MoTeSe/PtSeTe vdW heterojunction by r2SCAN+rVV10 with HSE06 band edges -> conduction band offset ΔEc (positive if lower in PtSeTe) -0.389 eV